* Ti2MnPt2CuAl2 (P-4m2), Si substituting for Al, 1 in 8: MACE-MPA-0 (machine-learned potential) ΔE_sub 0.61 eV
* Ti₂In (P6₃/mmc, hexagonal), neutral C interstitial (Cᵢ), relative to the pure elements, supercell of 36 atoms: SevenNet-l3i5 (machine-learned potential) (remark: doubtful: the cell, or its vacuum, may be too small for this result) defect formation enthalpy ΔH_f -0.89 eV
* MgCo (Fd-3m), neutral Co vacancy (site 1 of 2), 24-atom cell, Co-rich: r²SCAN+rVV10 (remark: doubtful: it includes the strain energy of another functional's geometry) defect formation enthalpy ΔH_f 1.10 eV
* Ti2Ir2Au (P4/mbm): LDA electronic density of states near the Fermi level (within about 0.4 eV) 0.621 states/eV per atom
* TaRuPt₂ (P4/mmm, tetragonal), Mo at the Ta position (MoTa), 1-in-8 replacement: r²SCAN electronic density of states near the Fermi level (within about 0.4 eV) 0.558 states/eV per atom
* MgAg2GeS4 (I-4): GGA-PBEsol formation enthalpy -0.55 eV per atom
* Zr3Ga5 (Cmcm), Li substituting for Ga (site 1 of 3), 1 in 20: r²SCAN+SOC electronic density of states near the Fermi level (within about 0.4 eV) 0.376 states/eV per atom
* AgP₂VS₆, nanosheet: HSE06 (remark: not the ground state) maximum atom-resolved spin moment 1.899 Bohr magnetons